Calculated properties

Q: What does HSE06 ΔSCF on r2SCAN geometries give for gallium on the antimony site complexed with antimony-site tellurium in GaSb (charge -1, atom: Te with 4 Ga at 2.73 to 2.85 Å, part of the defect) (remark: such values missed their lab check, which had only other elements; one k-point can split like atoms by about 0.3 eV)?
A: The Te 3d core-level binding energy shift relative to substitutional Te on the Sb site in charge state +1 is -0.48 eV.